CdMg4Se5 (I-4m2) by PBE -> mass per unit volume 3.656 g/cm³, mean NN distance 2.604 angstrom, a-axis lattice constant 4.273 angstrom, cell length c 30.08 angstrom, average of the 4 shortest interatomic distances from the Mg site 2.597 angstrom
WO3 (Pm-3m), +1% uniaxial strain along [001] by PBEsol -> mass per unit volume 6.911 g/cm³, mean NN distance 1.908 angstrom, shortest W–neighbor distance in the first coordination shell 1.903 angstrom, longest W–neighbour distance in the first coordination sphere 1.923 angstrom, mean transverse normal strain -0.065 %; vs measured: unstrained WO3 (P21/c): density 7.16 g/cm³